First-principles data

Task: estimate the r2SCAN molecular dynamics result for a recoiling Al atom in AlSb (aluminum antimonide) [F4̄3m] (17.2 eV PKA bonded to 4 Sb, 144-atom supercell, 0 K, recoil along [1 1 0.17], 28° from the direction to a bonded neighbor, impact parameter 0.5 Å relative to the Al atom 4.3 Å ahead, single trajectory).
Answer: final N_vac(Al) 1, final N_vac(Sb) 0.00, number of surviving interstitials, off-site atoms and antisites 1, number of atoms relocated to another lattice site of their own species 0.00 and distance between the initial and final positions of the primary knock-on atom (PKA) 6.6 Å